- C5H10Cl3MoO2 [P-1]: HSE06 maximum magnitude of the atomic-sphere moment μ(Mo) 0.38 Bohr magnetons